Calculated properties

When a (100) slab of tetragonal Ir3 Ni1 (I4/mmm, no. 139) (9.4 Å film) is calculated with r²SCAN, the density of states within about 0.2 eV of the Fermi level is 1.342 states/eV per atom.
When a (110) slab of tetragonal Al2 Co3 Nb1 (P4/mmm, no. 123) (7.8 Å film) is calculated with LDA, the density of states within about 0.2 eV of the Fermi level is 0.976 states/eV per atom.
We ran HSEsol on the (100) surface of SrRuIrSi2 (I-4m2) (12.5 Å film) and found that its density of states within about 0.2 eV of the Fermi level is 0.364 states/eV per atom.
When a (110) film of ScAuAg (about 7 Å thick, with Cd for the outermost Ag) is calculated with HISS, the density of states within about 0.2 eV of the Fermi level is 0.368 states/eV per atom.
We ran optB88-vdW on a (10-10) slab of hexagonal Ga1 Mg2 Ru1 (P63/mmc, no. 194) (7.5 Å film) and found that its density of states within about 0.2 eV of the Fermi level is 0.469 states/eV per atom.
We ran r²SCAN on a (100) slab of tetragonal Ni1 Sn4 (P4/nbm, no. 125) (12.5 Å film) and found that its density of states within about 0.2 eV of the Fermi level is 0.462 states/eV per atom.
When LaPtBN (P4/nmm) is calculated with r2SCAN+SOC, the density of states within about 0.2 eV of the Fermi level is 0.279 states/eV per atom.
We ran HISS on a (11-20) slab of rhombohedral Ag1 Pt2 Sc4 Zn1 (R-3m, no. 166) (7.0 Å film) and found that its density of states within about 0.2 eV of the Fermi level is 0.506 states/eV per atom.
We ran HSE12s on tetragonal S4 Sc5 Si1 (I4/m, no. 87) and found that its density of states within about 0.2 eV of the Fermi level is 0.359 states/eV per atom.
We ran r²SCAN on hexagonal As1 Hf1 Sb1 Zr1 (P-6m2, no. 187) and found that its density of states within about 0.2 eV of the Fermi level is 0.264 states/eV per atom.
We ran HSE06 on a (100) slab of tetragonal VGe2 (vanadium digermanide) (I4/mmm, no. 139) (9.7 Å film) and found that its density of states within about 0.2 eV of the Fermi level is 0.459 states/eV per atom.
When a (110) slab of cubic Al1 Cu1 Rh1 Sc1 (F-43m, no. 216) (8.7 Å film) is calculated with LDA, the density of states within about 0.2 eV of the Fermi level is 0.631 states/eV per atom.
We ran PBEsol on tetragonal Co1 Fe4 Zr5 (P4/mmm, no. 123) and found that its density of states within about 0.2 eV of the Fermi level is 0.676 states/eV per atom, its spin polarisation near the Fermi level is 33.04 %, its shear modulus (Hill average) is 54.91 GPa, its Young's modulus (Hill average) is 148.4 GPa, its elastic constant C11 is 277.6 GPa and its elastic constant C12 is 108.9 GPa.
When a (10-10) slab of hexagonal La3 Mg3 Pd1 Pt2 (P-62m, no. 189) (6.6 Å film) is calculated with HSE06, the density of states within about 0.2 eV of the Fermi level is 0.578 states/eV per atom.
We ran HSE06 on a (100) slab of orthorhombic In3SbTe2 (IST) (Immm, no. 71) (8.6 Å film) and found that its density of states within about 0.2 eV of the Fermi level is 0.224 states/eV per atom.
We ran HSE06 on the (11-20) surface of Ba6IrPt (R-3) (11.4 Å film) and found that its density of states within about 0.2 eV of the Fermi level is 0.792 states/eV per atom.
We ran r²SCAN on a (110) slab of tetragonal La2 Mg5 Y1 (I4/mmm, no. 139) (10.3 Å film) and found that its density of states within about 0.2 eV of the Fermi level is 0.770 states/eV per atom.
We ran LDA on tetragonal Al1 In4 Ti5 (P4/mmm, no. 123) and found that its density of states within about 0.2 eV of the Fermi level is 0.900 states/eV per atom.
We ran r2SCAN+rVV10 on a (010) slab of monoclinic As2 N1 Ni2 Sr2 (C2/m, no. 12) (9.9 Å film) and found that its density of states within about 0.2 eV of the Fermi level is 0.553 states/eV per atom.
When a film, in (110) orientation, of Co2 Ir3 W1 (about 8 Å thick (on the ordered crystal's own axes), with Cu for the outermost Co) is calculated with BEEF-vdW, the density of states within about 0.2 eV of the Fermi level is 1.211 states/eV per atom, the spin polarisation near the Fermi level is -18.05 % and the largest spin moment on one atom is 1.220 μB.
When the (110) surface of SrSb2 (P21/m) (9.5 Å film) is calculated with HSE06, the density of states within about 0.2 eV of the Fermi level is 0.371 states/eV per atom.
When hexagonal C2 Se1 Sn1 Ti4 (P-6m2, no. 187) is calculated with PBEsol, the density of states within about 0.2 eV of the Fermi level is 0.435 states/eV per atom, the shear modulus (Hill average) is 111.2 GPa, the Young's modulus (Hill average) is 270.2 GPa, the elastic constant C11 is 295.8 GPa, the elastic constant C12 is 89.92 GPa and the elastic constant C13 is 87.28 GPa.
When a (11-20) slab of trigonal Bi1 La3 S2 (P-3m1, no. 164) (8.6 Å film) is calculated with LDA (VWN), the density of states within about 0.2 eV of the Fermi level is 0.675 states/eV per atom.
When a 2D form of orthorhombic Mo1 Nb1 Se3 Te1 (Pmn21, no. 31) (1 layer) is calculated with r2SCAN+rVV10, the density of states within about 0.2 eV of the Fermi level is 0.761 states/eV per atom.
When a (101) slab of tetragonal Bi1 Cu2 Sc2 (P4/mbm, no. 127) (10.0 Å film) is calculated with LDA, the density of states within about 0.2 eV of the Fermi level is 0.690 states/eV per atom.
We ran r²SCAN on the (001) surface of CaMg3Zn (P21/m) (7.8 Å film) (remark: doubtful) and found that its density of states within about 0.2 eV of the Fermi level is 0.480 states/eV per atom.
We ran BEEF-vdW on a (10-10) slab of hexagonal Po1 Zr1 (P63/mmc, no. 194) (16.3 Å film) and found that its density of states within about 0.2 eV of the Fermi level is 0.684 states/eV per atom.
We ran HISS+SOC on a (101) slab of tetragonal Ge1 S1 Y1 (P4/nmm, no. 129) (10.3 Å film) (remark: doubtful) and found that its density of states within about 0.2 eV of the Fermi level is 0.145 states/eV per atom.
We ran HISS on a (10-10) slab of hexagonal Ta2 Zr1 (P63/mmc, no. 194) (4.8 Å film) and found that its density of states within about 0.2 eV of the Fermi level is 0.899 states/eV per atom.
We ran HSE06 on a (110) slab of tetragonal Co1 Ga4 Rh3 (P4/mmm, no. 123) (4.2 Å film) and found that its density of states within about 0.2 eV of the Fermi level is 0.401 states/eV per atom, its spin polarisation near the Fermi level is -4.03 % and its largest spin moment on one atom is 1.795 μB.
When cubic Ag1 Cu1 Sc1 Y1 (F-43m, no. 216) is calculated with HSE06, the density of states within about 0.2 eV of the Fermi level is 0.556 states/eV per atom.
We ran PBEsol on the (100) surface of In4GeS3 (Pmmn) (8.3 Å film) and found that its density of states within about 0.2 eV of the Fermi level is 0.505 states/eV per atom.